Simulation summary

compound	system	method	remark	rms deviation of per-atom initial-state Zn 1s shifts from their mean [eV]	min. Zn 1s ΔEB (initial state, vs. mean) [eV]	ΔBE_max(Zn 1s) (initial-state approximation, referenced to the site average) [eV]
a-InZnO (In:Zn = 1:3)	54 Zn atoms, pristine, quenched model 5	DFT (r2SCAN)	not checked against measurements; a learned potential made the glass	0.23	-0.50	0.45